DFT results

crystal	space group	system	theory	remark	result
ordered W0.2Mo0.8S2	Cm	free-standing 2D crystal, 1-layer slab	r2SCAN+D3(BJ)	-	E_vac − E_VBM 6.09 eV
PtCo3Rh2Al6	Amm2	-	HISS	-	density of states within about 0.4 eV of the Fermi energy 0.232 states/eV per atom; maximum spin magnetic moment on a single atom 1.617 Bohr magnetons
MoNb5	P4/mmm	(110) facet, 6.9-Å-thick slab	SOGGA	-	WF 4.60 eV
L12 TiPd3	Pm-3m	Au substituting for Ti, 1 in 8	PBEsol	doubtful	density of states within about 0.4 eV of the Fermi energy 0.446 states/eV per atom